{"compound": "amorphous SiOₓ with x = 1.75 (modelled as Si40O70)", "system": "one N2 molecule, at one cell's bottleneck, in a ring of 7 Si and 6 O atoms, centred 2.38 Å from the nearest atom of the undisturbed glass, closest contact N to O 2.63 Å, at the transition state", "method": "r2SCAN+rVV10", "remark": "the glass is a bond-switching model", "highest harmonic eigenfrequency of the guest with the glass immobilised [1/cm]": 2490, "2nd highest harmonic frequency from the guest-only partial Hessian [1/cm]": 250, "3rd highest harmonic eigenfrequency of the guest with the glass immobilised [1/cm]": 240, "4th highest guest harmonic frequency in the frozen-host approximation [1/cm]": 180, "5th highest guest harmonic frequency in the frozen-host approximation [1/cm]": 140}
{"compound": "Si44O66 model of amorphous SiOₓ with x = 1.5", "system": "one Ar atom, at one cell's lowest site, centred 3.01 Å from the nearest atom of the undisturbed glass, closest contact Ar to O 3.06 Å, at rest", "method": "r2SCAN+rVV10", "remark": "the glass is a bond-switching model", "highest harmonic eigenfrequency of the guest with the glass immobilised [1/cm]": 100, "2nd highest harmonic frequency from the guest-only partial Hessian [1/cm]": 50, "3rd highest harmonic eigenfrequency of the guest with the glass immobilised [1/cm]": 50}